Simulation summary

When near-interfacial O_i defect in an a-HfO2/a-In2O3 stack (6.8 Å into the amorphous In2O3 from interface 1, bonded to 1 In + 2 O at charge +2, bonded to 4 In at charge -2) is calculated with HSE06 (remark: one site in one model; one charge is only metastable; the glass itself may hold the carrier; includes a wider rearrangement of the stack; the defect moves or rebonds away from this site; not converged with the cell's size; its depth differs with its charge; this method missed its lab check), the (0/-1) charge transition level above the a-In2O3 VBM is 2.91 eV, the (0/-1) charge transition level below the CBM of amorphous In2O3 is -0.88 eV, the (0/-1) charge transition level above the a-HfO2 VBM is 3.15 eV and the (0/-1) charge transition level below the CBM of amorphous HfO2 is 2.41 eV.